{"formula": "CuAlI₄", "sg": "I4̄, #82", "case": "Si-for-Al substitution (SiAl), 1 in every 5 substituted", "xc": "DD-RSH-CAM", "computed widest DOS gap near the Fermi level E_F [eV]": 1.943, "computed E_LUMO − E_HOMO [eV]": 1.837, "total magnetic moment per cell [μ_B]": 1, "largest on-site spin moment [μ_B]": 0.191}
{"formula": "LaYS₃", "sg": "P2₁/m, #11", "xc": "PBEsol", "formation energy [eV atom⁻¹]": -2.19}
{"formula": "SnPt₄S₁₀", "sg": "C2/m, #12", "case": "neutral vacant S site (VS) (site 1 of 5), calculated in a cell of 30 atoms", "xc": "DD-RSH-CAM", "computed widest DOS gap near the Fermi level E_F [eV]": 0.613, "computed E_LUMO − E_HOMO [eV]": 0.613}
{"formula": "RuPt₈", "sg": "I4/mmm, #139", "case": "(110) surface plane, d_slab = 17.6 Å", "xc": "r2SCAN+SOC", "density of electronic states g(E) within roughly 0.2 eV on either side of the Fermi level [states/eV per atom]": 1.525}
{"formula": "SrLaCu₂Sb₂", "sg": "P3̄m1, #164", "case": "Ca-for-La substitution (CaLa), 1 in every 4 substituted", "xc": "optB88-vdW", "remark": "doubtful: it includes the strain energy of another functional's geometry", "substitutional energy [eV]": 0.43}
{"formula": "Y₄Zn₃Sn", "sg": "R3̄m, #166", "xc": "r²SCAN", "density of electronic states g(E) within roughly 0.4 eV on either side of the Fermi level [states/eV per atom]": 0.596}
{"formula": "Ba₆NiCu", "sg": "P3̄1c, #163", "xc": "PBEsol", "density of electronic states g(E) within roughly 0.4 eV on either side of the Fermi level [states/eV per atom]": 0.952}
{"formula": "MgScIr₄Ga₂", "sg": "P4/mmm, #123", "case": "neutral Ga on the Mg site (GaMg), calculated in a cell of 32 atoms", "xc": "LDA", "density of electronic states g(E) within roughly 0.4 eV on either side of the Fermi level [states/eV per atom]": 0.175}
{"formula": "HfNb₂CN₂", "sg": "I4mm, #107", "case": "(110) surface plane, d_slab = 4.4 Å", "xc": "r2SCAN+SOC", "remark": "doubtful", "E_vac − E_F [eV]": 2.67}
{"formula": "Sr₃SSe₂", "sg": "P3̄m1, #164", "case": "(112̄0) surface plane, d_slab = 6.5 Å", "xc": "LDA", "ionization energy [eV]": 3.48}
{"formula": "YGa₄Al", "sg": "Pmma, #51", "case": "Cd-for-Al substitution (CdAl), 1 in every 4 substituted", "xc": "r²SCAN", "density of electronic states g(E) within roughly 0.4 eV on either side of the Fermi level [states/eV per atom]": 0.347}
{"formula": "MgCdZn₃Te₅", "sg": "R3m, #160", "case": "(112̄0) surface plane, d_slab = 6.6 Å", "xc": "HSE06", "computed smallest valence-to-conduction band gap at the same k-point [eV]": 2.661}